Computed values

* elementary step CCHCHC(CC)CC* + * → CCHCHCCC* + C2* on Ru(10-11): RPBE//rev-vdW-DF2 (remark: the barrier may be far too high, as the path may not begin at the reactant's lowest pose) forward activation barrier from the adsorbed reactant 1.08 eV
* C (Fd-3m), O on C's site, charge +1, spin 1/2, about C3v symmetry, nucleus: C with 3 C at 1.48 Å, with the most spin: HSE06 hybrid DFT A_iso(¹³C) 147 MHz, axial component b of the carbon-13 hyperfine tensor (A∥ = a + 2b) 78.8 MHz, N↑ − N↓ in the atom's Voronoi cell 0.674 electrons, s contribution to the site's PAW-sphere spin magnetisation 0.035 electrons, p contribution to the site's PAW-sphere spin magnetisation 0.431 electrons
* pseudomorphic Ge on Si(001), mean line of the regular Si atoms inside the Si in a stack: HSE06 ΔSCF (remark: one small model of the interface) XPS binding energy of Si 2p from the germanium valence-band edge, calibrated to a single measured peak 100.07 eV
* reaction Cu(hfac)(vtms)* + H* → Cu(vtms)* + Hhfac* on Al-terminated θ-CuAl2(001), Hhfac: hexafluoroacetylacetone (enol), hfac: hexafluoroacetylacetonate, vtms: vinyltrimethylsilane, SiC5H12: harmonic transition-state theory on rev-vdW-DF2 (remark: this method missed its lab check on barriers; only an estimate, as no saddle converged) log10 of the forward rate constant in s⁻¹ at 200 °C, per site at unit coverages 4.8, log10 of the forward rate constant in s⁻¹ at 300 °C, per site at unit coverages 6.2, log10 of the forward rate constant in s⁻¹ at 400 °C, per site at unit coverages 7.2, log10 of the site-normalized backward rate constant in s⁻¹ at unit coverages, 300 °C 3.4
* Si(100)-(2×1), with one H on each dimer atom, etch step (*Si)SiBr3 + HBr(g) → *SiH + SiBr4(g) (HBr breaking the last Si-Si back bond; once the site has reacted with 2 HBr), 1.18 nm² cell: r²SCAN+rVV10 (remark: its k-points omit Γ, so the gap may be too wide) energy of the highest occupied state of the initial slab, referenced to vacuum -5.54 eV, slab conduction band minimum (CBM) including surface states, relative to vacuum, before reaction -3.74 eV
* free pair of neutral zirconium and tellurium atoms, zero of energy at infinitely separated atoms, lowest electronic state obtained: scalar-relativistic PBE0 (remark: not checked against measurements) pair interaction energy at an interatomic distance of 0.8 Å 608.8 eV, pair interaction energy at an interatomic distance of 0.9 Å 382.4 eV, pair interaction energy at an interatomic distance of 1 Å 251.0 eV, pair interaction energy at an interatomic distance of 1.1 Å 169.3 eV, pair interaction energy at an interatomic distance of 1.2 Å 115.5 eV, pair interaction energy at an interatomic distance of 1.3 Å 78.61 eV
* zinc-blende GaAs, phosphorus replacing gallium, q = +2, without phonon-carrier scattering: PBEsol (partly with r²SCAN force constants) + T-matrix and Boltzmann transport (remark: the same calculation in r2SCAN missed its lab check on dopants that give free carriers; the defect's scattering is probably a little low) threshold defect concentration (10% decrease in lattice thermal conductivity κ_lat, 300 K) 3.3e+19 cm^-3, threshold defect concentration (50% decrease in lattice thermal conductivity κ_lat, 300 K) 7.4e+20 cm^-3
* N(Ga)2(Al) dangling-bond defect near the interfaces of SiO2 with the polar faces of Al0.25Ga0.75N, 0.8 Å into the Al0.25Ga0.75N from interface 2, the N face, (000-1), of Al0.25Ga0.75N against SiO2, total charge 0, reaction: N• + H2 → N-H + H: LC-ωPBE (remark: one path at one site in one model; not checked against measurements) TS energy referenced to the separated reactants, neutral dangling bond and gas-phase H2 0.69 eV, E_FS relative to neutral DB + H2(g) -0.20 eV, reaction energy for infinitely separated reactants and products -0.53 eV
* InGaZnO4 (R3m) with Ti on 4% of the Ga sites (4.9×10²⁰ cm⁻³), crystal with Ga and Zn in separate layers, periodic array of neutral dopants, at the undoped r2SCAN lattice, no spin-orbit coupling: r2SCAN meta-GGA (remark: not checked against measurements) valence-band shift ΔE_v relative to the undoped crystal, aligned at the host cores -0.019 eV, unfolded spectral weight of the valence band maximum 96 %, Ti-projected weight of the valence-band edge 0.1 %, ΔE_C on doping (host-core aligned) 0.024 eV, Bloch character retained by the conduction band edge 99 %, fraction of the conduction band edge state on titanium 0.3 %
* the gas-phase dissociative ionization e⁻ + Rh(Me-amd) → Rh⁺ + Me-amd + 2 e⁻, Me-amd: N,N'-dimethylacetamidinato: B2GP-PLYP-D3(BJ)//ωB97X-D3(BJ) (remark: not checked against measurements; a ground state's spin is unsure; spin-contaminated; an atom's spin-orbit lowering may be too small) thermochemical threshold at 0 K 10.38 eV
* free pair of neutral nitrogen and silicon atoms, zero of energy at infinitely separated atoms, lowest electronic state obtained: scalar-relativistic MP2 (remark: not checked against measurements; the basis may hold a barely bound electron too tightly) pair interaction energy at an interatomic distance of 0.15 Å 3888.5 eV
* H⁻ formation from gas-phase Si(O)HBr⁻ by neutral loss of SiOBr: ωB97M-V//ωB97X-D3(BJ) (remark: not checked against measurements) E_diss at 0 K 4.04 eV
* originally adsorbate-free amorphous Al2O3 following an uptake of 2.7 HF per nm², surface unit cell of 1.11 nm²: r²SCAN+rVV10 (remark: a rebuilt layer, which a real surface needn't reach; from a provisional projection; one patch of a glass that a learned potential made) ⟨ICOHP⟩ of F–Al bonds, added F bound to 1 Al -7.64 eV, ICOBI_avg (F–Al) for added F with 1 F–Al bonds 0.63
* HfSiO4 (I41/amd), vacancy of O next to a vacancy of O, charge -1, spin 1/2, about C1 symmetry, nucleus: Si with 3 O at 1.68 to 1.70 Å, 2.75 Å from the atom with the most spin: r²SCAN on HSE06 geometries (remark: this charge is never the stable one; the isotropic part lacks core polarization) isotropic hyperfine interaction with the ²⁹Si nucleus -14.0 MHz, ²⁹Si anisotropic hyperfine parameter b (with A∥ = a + 2b) -6.86 MHz
* Pt (Fm-3m), free-standing 0.42 nm thick (110) film, 3 atomic layers, 300 K, current along [001]: r²SCAN on rescaled PBEsol geometries (remark: not checked against measurements) ballistic conductance per unit width for a Fermi level shift of -0.2 eV 8.06 G₀/nm, ballistic conductance per unit width for a Fermi level shift of -0.1 eV 8.50 G₀/nm, ballistic conductance per unit width for a Fermi level shift of +0.1 eV 7.27 G₀/nm, ballistic conductance per unit width for a Fermi level shift of +0.2 eV 6.82 G₀/nm
* gaseous NiH⁺, triplet, cation of: nickel monohydride: ωB97X-D3(BJ) Ni-H internuclear distance 1.481 Å
* GaN (P63mc), Zr on Ga's site at the I1 stacking fault on (0001), charge state +1: r2SCAN meta-GGA Bader charge of Zr at the site nearest the fault plane 2.31 e, distance between zirconium and its closest atom, for Zr on the site nearest the fault plane 2.051 Å, net atomic charge of Zr from Bader analysis, far from the fault 2.32 e, shortest interatomic distance to Zr at a site far from the fault 2.052 Å
* interfacial Co at coincident Ru(0001)/3C-SiC(111) (Si-terminated), interfacial solute density of one atom per 0.76 nm², 4:3 surface cells in coincidence at 30°, SiC side strained by 1.4% and 1.4%: RPBE (remark: the same calculation in r2SCAN missed its lab check; an idealized interface, with no sites tried inside the SiC; includes a transfer of charge that parted faces wouldn't have) change in ideal work of separation per segregant atom, Rice-Wang thermodynamic model, segregant on the SiC fracture surface (negative if embrittling) 0.08 eV
* amorphous InGaZnO4 (cooled at 3 K/ps), O atom (bonded to 2 In, 1 Ga and 1 Zn; 2.77 Å from the defect) at interstitial H (charge -1; as H on metal; nearest metals In at 1.7 Å, Zn at 2.5 Å, Ga at 2.7 Å, Ga at 2.7 Å and Ga at 3.6 Å): HSE06 on r²SCAN geometries (remark: such values missed their lab check; a learned potential made the glass; usually not the lowest form at this charge; includes a lasting rearrangement of the glass) C_Q(¹⁷O) 1.07 MHz
* B-Ta2O5, silicon replacing tantalum, each chemical potential set to the energy per atom of the pure element: HSE06 hybrid DFT (remark: a hybrid suits this metal reservoir poorly; not checked against measurements) formation energy with the Fermi level at midgap 3.34 eV, thermodynamically stable charge state at E_F = E_VBM + E_g/2 -1 e, formation energy in the +3 charge state with the Fermi level at the valence band maximum -0.94 eV, formation energy in the -1 charge state with the Fermi level at the valence band maximum 5.72 eV
* Ru substituted at the Hf position in non-crystalline Hf41Si11N48, site average: RPBE on r²SCAN geometries (remark: not checked against measurements; a learned potential made the glass) formation energy of the substitutional atom, bulk Ru and Hf references 3.28 eV
* free pair of neutral beryllium and hafnium atoms, zero of energy at infinitely separated atoms, lowest electronic state obtained: scalar-relativistic LDA (remark: not checked against measurements; lacks spin-orbit coupling, which matters here) pair interaction energy at an interatomic distance of 2.2 Å -1.264 eV
* elementary step CH2C* → CHC* + H* at the Co/Si-terminated (110) surface of CoSi2: RPBE//rev-vdW-DF2 forward activation barrier from the adsorbed reactant 1.21 eV
* nitrogen substituting for oxygen in amorphous indium gallium zinc oxide (In:Ga:Zn = 1:4:1), n-type limit (E_F at the CBM), ½N2 and ½O2 reservoirs, O site with pre-defect bonds Ga–O 1.82, 2.03, 2.18 Å and In–O 2.34 Å: HSE06 (relaxed in HSE06) (remark: a learned potential made the glass; not checked against measurements, and a related check on crystals missed; one site in one model) formation energy in charge state +1 6.24 eV, formation energy in charge state 0 4.79 eV, formation energy in charge state -1 3.26 eV